MACE-MPA-0 (machine-learned potential) predicts that a (010)-oriented surface of ordered Sn₀.₅Ge₀.₅O₂ (Cmmm) (9.8 Å thick film) has a specific surface energy of 1.09 J m⁻².
PBE0@PBE predicts that a (001)-oriented surface of ordered Mg₀.₆Zn₀.₄O (Immm) (15.1 Å thick film) has an ionisation energy of 7.56 eV.